Simulation summary

| Compound | Symmetry | Case | Functional | Remark | Ionisation energy [eV] |
|---|---|---|---|---|---|
| Bi3TaO7 | C2221 | (010) surface | r2SCAN | - | 5.26 |
| AgPbBr₃ | Cmcm | (010) face | r2SCAN+rVV10 | - | 6.62 |
| Ca₄GeSiO₈ | F4̄3m | (310) face | r2SCAN | - | 4.52 |
| CuMgGaTe3 | Cm | (010) surface | r2SCAN+rVV10 | - | 5.08 |
| MgGa2SnAs4 | I-42m | (102) surface | r2SCAN+rVV10 | - | 5.19 |
| Ba₃Si₆O₁₂N₂ | P3̄ | (0001) face | r2SCAN | - | 4.39 |
| La₂ZnNiO₆ | R3̄ | (101̄4) face, spin-restricted | r2SCAN | - | 6.32 |
| pyroxene-type BiGaO₃ | - | (010) face | r2SCAN | - | 4.88 |
| Cd₂Sn₂As₃P | C2 | (001) face | r2SCAN+rVV10 | - | 4.84 |
| TlNdS₂ | R3̄m | (0001) face | r2SCAN+rVV10 | 4f levels left out | 4.61 |
| BaMg(CO3)2 | R-3c | (01-18) surface | r2SCAN+rVV10 | - | 6.09 |
| NaAlP₂S₆ | Fdd2 | (110) face | r2SCAN | - | 5.95 |
| LiCaSb | F-43m | (110) surface | r2SCAN+rVV10 | - | 2.69 |
| Na₂Pd₃O₄ | Immm | (001) face | r2SCAN | - | 1.78 |
| Ba2Zn3As2O2 | I4/mmm | (105) surface | r2SCAN | - | 3.38 |
| Y₁₂Bi₃AsO₂₈ | C2/m | (301̄) face | r2SCAN | - | 5.96 |